DFT results

ωB97M-V//r²SCAN+rVV10 run on a-Si3N4 with 4.3 NH2/nm² and 4.3 NH/nm², TaCl5 adsorbed, 1.16 nm² supercell (remark: not checked against measurements; includes a surface proton's move; one patch of a glass that a learned potential made; the slab has a lower form) finished: molecular adsorption energy, E(surface + molecule) − E(surface) − E(molecule) = -2.10 eV
rev-vdW-DF2//r²SCAN+rVV10 run on methylated amorphous SiO2 (a model of SiOCH), with 2.8 Si-CH3 and 1.4 OH per nm², bis(ethylcyclopentadienyl)ruthenium adsorbed on a full inhibitor layer of 1,3-diisopropylimidazol-2-ylidene (bound by IiPr + H* → C9H17N2*; 0.7 per nm²), 1.45 nm² cell (remark: not checked against measurements; one patch of a glass that a learned potential made; the slab may have a lower form) finished: molecular adsorption energy, E(surface + molecule) − E(surface) − E(molecule) = -0.79 eV
r²SCAN+rVV10 run on clean ruthenium (0001) surface, (2,4-dimethylpentadienyl)(ethylcyclopentadienyl)ruthenium adsorbed on a full inhibitor layer of aniline (bound by aniline → C6H6N* + ½ H2; 1.9 per nm²), less one molecule per cell,, 1.57 nm² supercell (remark: not checked against measurements) finished: molecular adsorption energy, E(surface + molecule) − E(surface) − E(molecule) = -1.43 eV
optB88-vdW//r²SCAN+rVV10 run on bare TiN(100), MoO2Cl2 adsorbed on a full inhibitor layer of ethanethiol (bound by EtSH → C2H5S* + ½ H2; 5.0 per nm²), 1.78 nm² cell (remark: not checked against measurements) finished: molecular adsorption energy, E(surface + molecule) − E(surface) − E(molecule) = -0.36 eV
ωB97M-V//r²SCAN+rVV10 run on amorphous Al2O3 surface with an OH density of 7.2 nm⁻², bis(tert-butylimido)bis(dimethylamido)molybdenum adsorbed on a full inhibitor layer of (dimethylamino)trimethylsilane (bound by SiMe3(NMe2) + H* → SiC3H9* + C2H7N; 2.7 per nm²), 1.11 nm² supercell (remark: not checked against measurements; crowded by its periodic images; one patch of a glass that a learned potential made; the slab has a lower form) finished: molecular adsorption energy, E(surface + molecule) − E(surface) − E(molecule) = -1.05 eV
optB88-vdW//r²SCAN+rVV10 run on clean molybdenum (110) surface, MoOCl4 adsorbed on a full inhibitor layer of butanethiol (bound by BuSH → C4H9S* + ½ H2; 5.9 per nm²), less one molecule per cell,, 1.54 nm² supercell (remark: not checked against measurements; its electronic state is in doubt; the inhibitors move aside, over an unknown barrier) finished: molecular adsorption energy, E(surface + molecule) − E(surface) − E(molecule) = -4.39 eV
RPBE//r²SCAN+rVV10 run on clean tungsten (110) surface, (cyclopentadienyl)tris(dimethylamido)zirconium adsorbed, 1.13 nm² supercell (remark: not checked against measurements; crowded by its periodic images; the adsorbed molecule has a nearly broken bond) finished: molecular adsorption energy, E(surface + molecule) − E(surface) − E(molecule) = -0.39 eV
rev-vdW-DF2//r²SCAN+rVV10 run on amorphous HfO2 with 6.7 OH per nm², HfI4 adsorbed on a full inhibitor layer of bis(dimethylamino)dimethylsilane (bound by SiMe2(NMe2)2 + H* → SiC4H12N* + C2H7N; 1.7 per nm²), less one molecule per cell,, 1.19 nm² cell (remark: not checked against measurements; one patch of a glass that a learned potential made) finished: molecular adsorption energy, E(surface + molecule) − E(surface) − E(molecule) = -1.06 eV
r²SCAN+rVV10 run on bare Cu(111), Hf(NO3)4 adsorbed on a full inhibitor layer of aniline (bound by aniline → C6H6N* + ½ H2; 5.4 per nm²), 1.48 nm² cell (remark: not checked against measurements) finished: molecular adsorption energy, E(surface + molecule) − E(surface) − E(molecule) = -0.49 eV
r²SCAN+rVV10 run on dimerized Si(100)-(2×1) surface saturated with one H atom per dimer atom, H2 adsorbed, 1.18 nm² supercell (remark: not checked against measurements) finished: molecular adsorption energy, E(surface + molecule) − E(surface) − E(molecule) = -0.04 eV
rev-vdW-DF2//r²SCAN+rVV10 run on amorphous Ta2O5 surface with an OH density of 4.7 nm⁻², bis(ethylcyclopentadienyl)ruthenium adsorbed on a full inhibitor layer of (dimethylamino)trimethylsilane (bound by SiMe3(NMe2) + H* → SiC3H9* + C2H7N; 3.9 per nm²), less one molecule per cell,, 1.27 nm² supercell (remark: not checked against measurements; crowded by its periodic images; one patch of a glass that a learned potential made; the slab has a lower form) finished: molecular adsorption energy, E(surface + molecule) − E(surface) − E(molecule) = -0.70 eV
r²SCAN+rVV10 run on hydroxylated monoclinic ZrO2(-111) with 4.5 bridging OH nm⁻², bis(cyclopentadienyl)dihydridomolybdenum adsorbed, 1.33 nm² supercell (remark: not checked against measurements; includes a rearrangement of the surface) finished: molecular adsorption energy, E(surface + molecule) − E(surface) − E(molecule) = -1.02 eV